Task: estimate the r2SCAN+rVV10 result for a surface O atom (bonded to Ga, and to Mo of the adsorbate; 0.1 Å below the adsorbate-free surface's top heavy atom) beside the adsorbed product of the step O-H* + MoO2Cl2 → O-MoO2Cl* + HCl on GaN(0001) with OH (θ = 3/4) and H<sub>2</sub>O (θ = 1/4) coadsorbed on separate top-layer Ga atoms (θ = 0.95 nm⁻²) (remark: the slab has an unscreened polarization field; the surface is metastable, as it has a lower form; the product may have lower forms).
Answer: bonded O–Ga distance 1.81 angstrom and surface–adsorbate O–Mo bond length 1.84 angstrom

Task: estimate the ωB97M-V//ωB97X-D3(BJ) result for gaseous Se(vinyl)⁺ (rearranged, cation of: vinylselenium) (remark: a ground state's spin is unsure).
Answer: ground-state multiplicity 1

Task: estimate the transition-state theory on optB88-vdW//r2SCAN+rVV10 result for HfI4 adsorbed on a full inhibitor layer of trimethoxy(propyl)silane (bound by Si(nPr)(OMe)3 → SiC5H13O2* + CH2O* + ½ H2; 2.0 per nm²), less one molecule per cell, on clean W(110) surface (lateral cell area: 1.48 nm²) (remark: not checked against measurements; its electronic state is in doubt; the reference layer relaxed to a lower form; with estimated vibrations).
Answer: Arrhenius parameter E<sub>a</sub> of molecular desorption at 250 °C 3.90 eV, log10 of the rate constant for non-dissociative desorption in s⁻¹ at 150 °C -27.7, log10 of the rate constant for non-dissociative desorption in s⁻¹ at 250 °C -18.8 and log10 of the rate constant for non-dissociative desorption in s⁻¹ at 350 °C -12.7

Q: What does RPBE at r2SCAN's lattice give for C replacing Si (CSi) in α-quartz silicon dioxide (defect charge 0, C2 point symmetry)?
A: The average distance between the defect C atom and 4 neighboring O atoms is 1.405 angstrom.

Q: What does r2SCAN-D4//ωB97X-D3(BJ) give for OH⁻ formation from gaseous GeF(OH)<sub>2</sub> by electron-induced ion-pair dissociation, leaving GeF(OH)⁺ (remark: not checked against measurements)?
A: The thermodynamic threshold (T = 0 K) is 10.88 eV.

Q: What does RPBE on r2SCAN geometries give for substitutional tin on an tantalum site in a-Ta<sub>50</sub>C<sub>25</sub>N<sub>25</sub> (unweighted average over sites) (remark: not checked against measurements; a learned potential made the glass)?
A: The E<sub>f</sub> of the substitutional defect relative to bulk Sn and bulk Ta is 3.51 eV.

Q: What does DD-r2SCAN give for a C interstitial (C<sub>i</sub>) in monoclinic hafnium dioxide (net spin moment: 0 μB for charge +2, 1 μB for charge +1) (remark: such values missed their lab check)?
A: The E<sub>em</sub> for electron capture at q = +2 (vertical, if radiative) is 1.22 eV and the E<sub>abs</sub> for electron photoemission to the conduction band from q = +1 (vertical) is 4.38 eV.

Task: estimate the r2SCAN+rVV10 result for a free-standing (010) film of 6 cation layers cut from polar orthorhombic (Pca21) ZrO2 (polar axis c, with 1 NH3 taken up on each face per 27 Å² cell) (remark: the same calculation in HSE06 missed its lab check; sensitive to the arrangement of H; the k-mesh can miss a band edge).
Answer: IP (bulk VBM, average of both sides) 5.67 eV